First-principles data

Within binary-encounter-Bethe (BEB) theory on G0W0 levels//ωB97X-D3(BJ), gaseous BH2(tBu) (name: (tert-butyl)borane) (remark: not checked against measurements) is found to have an electron-impact ionization rate coefficient (Maxwellian electrons, kT = 2 eV) of 2.2e-16 m³/s, an electron-impact ionization rate coefficient (Maxwellian electrons, kT = 3 eV) of 2.2e-15 m³/s, an electron-impact ionization rate coefficient (Maxwellian electrons, kT = 5 eV) of 1.7e-14 m³/s and an electron-impact ionization rate coefficient (Maxwellian electrons, kT = 10 eV) of 9.7e-14 m³/s.
gaseous InMe(OSiH3) (name: methyl(siloxo)indium) was studied in binary-encounter-Bethe (BEB) theory on G0W0 levels//ωB97X-D3(BJ) (remark: not checked against measurements), where its electron-impact ionization rate coefficient (Maxwellian electrons, kT = 2 eV) equals 4.9e-16 m³/s, its electron-impact ionization rate coefficient (Maxwellian electrons, kT = 3 eV) equals 3.5e-15 m³/s, its electron-impact ionization rate coefficient (Maxwellian electrons, kT = 5 eV) equals 2.1e-14 m³/s and its electron-impact ionization rate coefficient (Maxwellian electrons, kT = 10 eV) equals 1e-13 m³/s.
Within binary-encounter-Bethe (BEB) theory on G0W0 levels//ωB97X-D3(BJ), gaseous W(CO)2 (name: dicarbonyltungsten) (remark: not checked against measurements) is found to have an electron-impact ionization rate coefficient (Maxwellian electrons, kT = 2 eV) of 1.3e-15 m³/s, an electron-impact ionization rate coefficient (Maxwellian electrons, kT = 3 eV) of 6.6e-15 m³/s, an electron-impact ionization rate coefficient (Maxwellian electrons, kT = 5 eV) of 3e-14 m³/s and an electron-impact ionization rate coefficient (Maxwellian electrons, kT = 10 eV) of 1.2e-13 m³/s.
gaseous PO(OMe) (name: methoxooxophosphorus) was studied in binary-encounter-Bethe (BEB) theory on G0W0 levels//ωB97X-D3(BJ) (remark: not checked against measurements), where its electron-impact ionization rate coefficient (Maxwellian electrons, kT = 2 eV) equals 1.1e-16 m³/s, its electron-impact ionization rate coefficient (Maxwellian electrons, kT = 3 eV) equals 1.2e-15 m³/s, its electron-impact ionization rate coefficient (Maxwellian electrons, kT = 5 eV) equals 9e-15 m³/s and its electron-impact ionization rate coefficient (Maxwellian electrons, kT = 10 eV) equals 5.4e-14 m³/s.
gaseous CH3CF2CH3 (name: 2,2-difluoropropane) was studied in binary-encounter-Bethe (BEB) theory on G0W0 levels//ωB97X-D3(BJ) (remark: not checked against measurements), where its electron-impact ionization rate coefficient (Maxwellian electrons, kT = 2 eV) equals 4.9e-17 m³/s, its electron-impact ionization rate coefficient (Maxwellian electrons, kT = 3 eV) equals 6.9e-16 m³/s, its electron-impact ionization rate coefficient (Maxwellian electrons, kT = 5 eV) equals 6.8e-15 m³/s and its electron-impact ionization rate coefficient (Maxwellian electrons, kT = 10 eV) equals 4.9e-14 m³/s.
Within binary-encounter-Bethe (BEB) theory on G0W0 levels//ωB97X-D3(BJ), gaseous Si(NMe2)2(OEt) (name: bis(dimethylamido)(ethoxo)silicon) (remark: not checked against measurements) is found to have an electron-impact ionization rate coefficient (Maxwellian electrons, kT = 2 eV) of 1.1e-15 m³/s, an electron-impact ionization rate coefficient (Maxwellian electrons, kT = 3 eV) of 7e-15 m³/s, an electron-impact ionization rate coefficient (Maxwellian electrons, kT = 5 eV) of 4e-14 m³/s and an electron-impact ionization rate coefficient (Maxwellian electrons, kT = 10 eV) of 2e-13 m³/s.
gaseous TiCp2 (name: bis(cyclopentadienyl)titanium) was studied in binary-encounter-Bethe (BEB) theory on Hartree-Fock orbitals with an ωB97M-V threshold (remark: not checked against measurements), where its electron-impact ionization rate coefficient (Maxwellian electrons, kT = 2 eV) equals 1.6e-15 m³/s, its electron-impact ionization rate coefficient (Maxwellian electrons, kT = 3 eV) equals 8.9e-15 m³/s, its electron-impact ionization rate coefficient (Maxwellian electrons, kT = 5 eV) equals 4.4e-14 m³/s and its electron-impact ionization rate coefficient (Maxwellian electrons, kT = 10 eV) equals 2e-13 m³/s.
gaseous Pd(PF3) (name: (trifluorophosphine)palladium) was studied in binary-encounter-Bethe (BEB) theory on G0W0 levels//ωB97X-D3(BJ) (remark: not checked against measurements), where its electron-impact ionization rate coefficient (Maxwellian electrons, kT = 2 eV) equals 5.3e-16 m³/s, its electron-impact ionization rate coefficient (Maxwellian electrons, kT = 3 eV) equals 3.5e-15 m³/s, its electron-impact ionization rate coefficient (Maxwellian electrons, kT = 5 eV) equals 1.9e-14 m³/s and its electron-impact ionization rate coefficient (Maxwellian electrons, kT = 10 eV) equals 8.9e-14 m³/s.
gaseous Ti(MeCp)H3 (name: trihydrido(methylcyclopentadienyl)titanium) was studied in binary-encounter-Bethe (BEB) theory on G0W0 levels//ωB97X-D3(BJ) (remark: not checked against measurements), where its electron-impact ionization rate coefficient (Maxwellian electrons, kT = 2 eV) equals 6.5e-16 m³/s, its electron-impact ionization rate coefficient (Maxwellian electrons, kT = 3 eV) equals 4.9e-15 m³/s, its electron-impact ionization rate coefficient (Maxwellian electrons, kT = 5 eV) equals 3e-14 m³/s and its electron-impact ionization rate coefficient (Maxwellian electrons, kT = 10 eV) equals 1.5e-13 m³/s.
Within binary-encounter-Bethe (BEB) theory on G0W0 levels//ωB97X-D3(BJ), gaseous SnMe2Et (name: ethyldimethyltin) (remark: not checked against measurements) is found to have an electron-impact ionization rate coefficient (Maxwellian electrons, kT = 2 eV) of 8.6e-16 m³/s, an electron-impact ionization rate coefficient (Maxwellian electrons, kT = 3 eV) of 5.4e-15 m³/s, an electron-impact ionization rate coefficient (Maxwellian electrons, kT = 5 eV) of 3e-14 m³/s and an electron-impact ionization rate coefficient (Maxwellian electrons, kT = 10 eV) of 1.4e-13 m³/s.
gaseous Si(OMe)3(StBu) (name: (tert-butanethiolato)trimethoxysilane) was studied in binary-encounter-Bethe (BEB) theory on G0W0 levels//ωB97X-D3(BJ) (remark: not checked against measurements), where its electron-impact ionization rate coefficient (Maxwellian electrons, kT = 2 eV) equals 7.2e-16 m³/s, its electron-impact ionization rate coefficient (Maxwellian electrons, kT = 3 eV) equals 6e-15 m³/s, its electron-impact ionization rate coefficient (Maxwellian electrons, kT = 5 eV) equals 4.1e-14 m³/s and its electron-impact ionization rate coefficient (Maxwellian electrons, kT = 10 eV) equals 2.2e-13 m³/s.
gaseous ReI3 (name: rhenium triiodide) was studied in binary-encounter-Bethe (BEB) theory on G0W0 levels//ωB97X-D3(BJ) (remark: not checked against measurements), where its electron-impact ionization rate coefficient (Maxwellian electrons, kT = 2 eV) equals 1.4e-15 m³/s, its electron-impact ionization rate coefficient (Maxwellian electrons, kT = 3 eV) equals 9.3e-15 m³/s, its electron-impact ionization rate coefficient (Maxwellian electrons, kT = 5 eV) equals 5e-14 m³/s and its electron-impact ionization rate coefficient (Maxwellian electrons, kT = 10 eV) equals 2.1e-13 m³/s.
Within binary-encounter-Bethe (BEB) theory on G0W0 levels//ωB97X-D3(BJ), gaseous TiCp2Me2 (name: bis(cyclopentadienyl)dimethyltitanium) (remark: not checked against measurements) is found to have an electron-impact ionization rate coefficient (Maxwellian electrons, kT = 2 eV) of 1.6e-15 m³/s, an electron-impact ionization rate coefficient (Maxwellian electrons, kT = 3 eV) of 1e-14 m³/s, an electron-impact ionization rate coefficient (Maxwellian electrons, kT = 5 eV) of 5.8e-14 m³/s and an electron-impact ionization rate coefficient (Maxwellian electrons, kT = 10 eV) of 2.7e-13 m³/s.
Within binary-encounter-Bethe (BEB) theory on G0W0 levels//ωB97X-D3(BJ), gaseous AsF5 (name: arsenic pentafluoride) (remark: not checked against measurements) is found to have an electron-impact ionization rate coefficient (Maxwellian electrons, kT = 2 eV) of 1.1e-17 m³/s, an electron-impact ionization rate coefficient (Maxwellian electrons, kT = 3 eV) of 2.3e-16 m³/s, an electron-impact ionization rate coefficient (Maxwellian electrons, kT = 5 eV) of 3.3e-15 m³/s and an electron-impact ionization rate coefficient (Maxwellian electrons, kT = 10 eV) of 3e-14 m³/s.
Within binary-encounter-Bethe (BEB) theory on G0W0 levels//ωB97X-D3(BJ), gaseous TiBr2 (name: titanium dibromide) (remark: not checked against measurements) is found to have an electron-impact ionization rate coefficient (Maxwellian electrons, kT = 2 eV) of 5.1e-16 m³/s, an electron-impact ionization rate coefficient (Maxwellian electrons, kT = 3 eV) of 4e-15 m³/s, an electron-impact ionization rate coefficient (Maxwellian electrons, kT = 5 eV) of 2.4e-14 m³/s and an electron-impact ionization rate coefficient (Maxwellian electrons, kT = 10 eV) of 1.1e-13 m³/s.
gaseous PbOCl (name: chlorooxolead) was studied in binary-encounter-Bethe (BEB) theory on G0W0 levels//ωB97X-D3(BJ) (remark: not checked against measurements; too low, as an outer core shell is left out), where its electron-impact ionization rate coefficient (Maxwellian electrons, kT = 2 eV) equals 2.5e-16 m³/s, its electron-impact ionization rate coefficient (Maxwellian electrons, kT = 3 eV) equals 2.2e-15 m³/s, its electron-impact ionization rate coefficient (Maxwellian electrons, kT = 5 eV) equals 1.4e-14 m³/s and its electron-impact ionization rate coefficient (Maxwellian electrons, kT = 10 eV) equals 7e-14 m³/s.
gaseous SnMe2(iPr) (name: isopropyldimethyltin) was studied in binary-encounter-Bethe (BEB) theory on G0W0 levels//ωB97X-D3(BJ) (remark: not checked against measurements), where its electron-impact ionization rate coefficient (Maxwellian electrons, kT = 2 eV) equals 9.6e-16 m³/s, its electron-impact ionization rate coefficient (Maxwellian electrons, kT = 3 eV) equals 6.1e-15 m³/s, its electron-impact ionization rate coefficient (Maxwellian electrons, kT = 5 eV) equals 3.4e-14 m³/s and its electron-impact ionization rate coefficient (Maxwellian electrons, kT = 10 eV) equals 1.6e-13 m³/s.
Within binary-encounter-Bethe (BEB) theory on G0W0 levels//ωB97X-D3(BJ), gaseous HtBu-amd (name: N,N'-di-tert-butylacetamidine) (remark: not checked against measurements) is found to have an electron-impact ionization rate coefficient (Maxwellian electrons, kT = 2 eV) of 9.2e-16 m³/s, an electron-impact ionization rate coefficient (Maxwellian electrons, kT = 3 eV) of 6.9e-15 m³/s, an electron-impact ionization rate coefficient (Maxwellian electrons, kT = 5 eV) of 4.4e-14 m³/s and an electron-impact ionization rate coefficient (Maxwellian electrons, kT = 10 eV) of 2.3e-13 m³/s.
gaseous pyridine was studied in binary-encounter-Bethe (BEB) theory on G0W0 levels//ωB97X-D3(BJ) (remark: not checked against measurements), where its electron-impact ionization rate coefficient (Maxwellian electrons, kT = 2 eV) equals 3.5e-16 m³/s, its electron-impact ionization rate coefficient (Maxwellian electrons, kT = 3 eV) equals 2.8e-15 m³/s, its electron-impact ionization rate coefficient (Maxwellian electrons, kT = 5 eV) equals 1.8e-14 m³/s and its electron-impact ionization rate coefficient (Maxwellian electrons, kT = 10 eV) equals 9.1e-14 m³/s.
gaseous Fe(PF3)3 (name: tris(trifluorophosphine)iron) was studied in binary-encounter-Bethe (BEB) theory on G0W0 levels//ωB97X-D3(BJ) (remark: not checked against measurements), where its electron-impact ionization rate coefficient (Maxwellian electrons, kT = 2 eV) equals 4.2e-16 m³/s, its electron-impact ionization rate coefficient (Maxwellian electrons, kT = 3 eV) equals 2.9e-15 m³/s, its electron-impact ionization rate coefficient (Maxwellian electrons, kT = 5 eV) equals 1.9e-14 m³/s and its electron-impact ionization rate coefficient (Maxwellian electrons, kT = 10 eV) equals 1.1e-13 m³/s.
Within binary-encounter-Bethe (BEB) theory on G0W0 levels//ωB97X-D3(BJ), gaseous GeHF3 (name: trifluorogermane) (remark: not checked against measurements) is found to have an electron-impact ionization rate coefficient (Maxwellian electrons, kT = 2 eV) of 1.5e-17 m³/s, an electron-impact ionization rate coefficient (Maxwellian electrons, kT = 3 eV) of 2.8e-16 m³/s, an electron-impact ionization rate coefficient (Maxwellian electrons, kT = 5 eV) of 3.4e-15 m³/s and an electron-impact ionization rate coefficient (Maxwellian electrons, kT = 10 eV) of 2.7e-14 m³/s.
gaseous HCO (name: formyl radical) was studied in binary-encounter-Bethe (BEB) theory on G0W0 levels//ωB97X-D3(BJ) (remark: not checked against measurements), where its electron-impact ionization rate coefficient (Maxwellian electrons, kT = 2 eV) equals 6.9e-17 m³/s, its electron-impact ionization rate coefficient (Maxwellian electrons, kT = 3 eV) equals 5.3e-16 m³/s, its electron-impact ionization rate coefficient (Maxwellian electrons, kT = 5 eV) equals 3.5e-15 m³/s and its electron-impact ionization rate coefficient (Maxwellian electrons, kT = 10 eV) equals 2e-14 m³/s.
Within binary-encounter-Bethe (BEB) theory on G0W0 levels//ωB97X-D3(BJ), gaseous As(SH) (name: (sulfanyl)arsenic) (remark: not checked against measurements) is found to have an electron-impact ionization rate coefficient (Maxwellian electrons, kT = 2 eV) of 5.5e-16 m³/s, an electron-impact ionization rate coefficient (Maxwellian electrons, kT = 3 eV) of 3.6e-15 m³/s, an electron-impact ionization rate coefficient (Maxwellian electrons, kT = 5 eV) of 1.9e-14 m³/s and an electron-impact ionization rate coefficient (Maxwellian electrons, kT = 10 eV) of 7.9e-14 m³/s.
gaseous GaMe2 (name: dimethylgallium) was studied in binary-encounter-Bethe (BEB) theory on G0W0 levels//ωB97X-D3(BJ) (remark: not checked against measurements), where its electron-impact ionization rate coefficient (Maxwellian electrons, kT = 2 eV) equals 6.4e-16 m³/s, its electron-impact ionization rate coefficient (Maxwellian electrons, kT = 3 eV) equals 3.5e-15 m³/s, its electron-impact ionization rate coefficient (Maxwellian electrons, kT = 5 eV) equals 1.8e-14 m³/s and its electron-impact ionization rate coefficient (Maxwellian electrons, kT = 10 eV) equals 8e-14 m³/s.
gaseous CuHF (name: fluorohydridocopper) was studied in binary-encounter-Bethe (BEB) theory on G0W0 levels//ωB97X-D3(BJ) (remark: not checked against measurements), where its electron-impact ionization rate coefficient (Maxwellian electrons, kT = 2 eV) equals 4.6e-17 m³/s, its electron-impact ionization rate coefficient (Maxwellian electrons, kT = 3 eV) equals 5.3e-16 m³/s, its electron-impact ionization rate coefficient (Maxwellian electrons, kT = 5 eV) equals 4.4e-15 m³/s and its electron-impact ionization rate coefficient (Maxwellian electrons, kT = 10 eV) equals 2.7e-14 m³/s.
Within binary-encounter-Bethe (BEB) theory on Hartree-Fock orbitals with an ωB97M-V threshold, gaseous Ru(CO)3(tBu-dad) (name: tricarbonyl(1,4-di-tert-butyl-1,4-diazabutadiene)ruthenium) (remark: not checked against measurements) is found to have an electron-impact ionization rate coefficient (Maxwellian electrons, kT = 2 eV) of 1.8e-15 m³/s and an electron-impact ionization rate coefficient (Maxwellian electrons, kT = 3 eV) of 9.4e-15 m³/s.
gaseous SiCl3(NHMe) (name: trichloro(methylamino)silane) was studied in binary-encounter-Bethe (BEB) theory on G0W0 levels//ωB97X-D3(BJ) (remark: not checked against measurements), where its electron-impact ionization rate coefficient (Maxwellian electrons, kT = 2 eV) equals 3e-16 m³/s, its electron-impact ionization rate coefficient (Maxwellian electrons, kT = 3 eV) equals 2.9e-15 m³/s, its electron-impact ionization rate coefficient (Maxwellian electrons, kT = 5 eV) equals 2.2e-14 m³/s and its electron-impact ionization rate coefficient (Maxwellian electrons, kT = 10 eV) equals 1.2e-13 m³/s.
gaseous MoO2(Me-amd)2 (name: bis(N,N'-dimethylacetamidinato)dioxomolybdenum) was studied in binary-encounter-Bethe (BEB) theory on G0W0 levels//ωB97X-D3(BJ) (remark: not checked against measurements), where its electron-impact ionization rate coefficient (Maxwellian electrons, kT = 2 eV) equals 1.3e-15 m³/s, its electron-impact ionization rate coefficient (Maxwellian electrons, kT = 3 eV) equals 9e-15 m³/s, its electron-impact ionization rate coefficient (Maxwellian electrons, kT = 5 eV) equals 5.4e-14 m³/s and its electron-impact ionization rate coefficient (Maxwellian electrons, kT = 10 eV) equals 2.7e-13 m³/s.
Within binary-encounter-Bethe (BEB) theory on G0W0 levels//ωB97X-D3(BJ), gaseous CdO (name: cadmium monoxide) (remark: not checked against measurements; spin-contaminated) is found to have an electron-impact ionization rate coefficient (Maxwellian electrons, kT = 2 eV) of 2.8e-16 m³/s, an electron-impact ionization rate coefficient (Maxwellian electrons, kT = 3 eV) of 1.8e-15 m³/s, an electron-impact ionization rate coefficient (Maxwellian electrons, kT = 5 eV) of 9.8e-15 m³/s and an electron-impact ionization rate coefficient (Maxwellian electrons, kT = 10 eV) of 4.6e-14 m³/s.
gaseous SiCl(OH) (name: chloro(hydroxo)silicon) was studied in binary-encounter-Bethe (BEB) theory on G0W0 levels//ωB97X-D3(BJ) (remark: not checked against measurements), where its electron-impact ionization rate coefficient (Maxwellian electrons, kT = 2 eV) equals 2.1e-16 m³/s, its electron-impact ionization rate coefficient (Maxwellian electrons, kT = 3 eV) equals 1.8e-15 m³/s, its electron-impact ionization rate coefficient (Maxwellian electrons, kT = 5 eV) equals 1.2e-14 m³/s and its electron-impact ionization rate coefficient (Maxwellian electrons, kT = 10 eV) equals 6.1e-14 m³/s.
Within binary-encounter-Bethe (BEB) theory on G0W0 levels//ωB97X-D3(BJ), gaseous GaMe2(NMe3) (name: dimethyl(trimethylamine)gallium) (remark: not checked against measurements) is found to have an electron-impact ionization rate coefficient (Maxwellian electrons, kT = 2 eV) of 1.6e-15 m³/s, an electron-impact ionization rate coefficient (Maxwellian electrons, kT = 3 eV) of 7.8e-15 m³/s, an electron-impact ionization rate coefficient (Maxwellian electrons, kT = 5 eV) of 3.7e-14 m³/s and an electron-impact ionization rate coefficient (Maxwellian electrons, kT = 10 eV) of 1.7e-13 m³/s.
Within binary-encounter-Bethe (BEB) theory on G0W0 levels//ωB97X-D3(BJ), gaseous SnBrI2 (name: bromodiiodotin) (remark: not checked against measurements) is found to have an electron-impact ionization rate coefficient (Maxwellian electrons, kT = 2 eV) of 1e-15 m³/s, an electron-impact ionization rate coefficient (Maxwellian electrons, kT = 3 eV) of 7.5e-15 m³/s, an electron-impact ionization rate coefficient (Maxwellian electrons, kT = 5 eV) of 4.2e-14 m³/s and an electron-impact ionization rate coefficient (Maxwellian electrons, kT = 10 eV) of 1.8e-13 m³/s.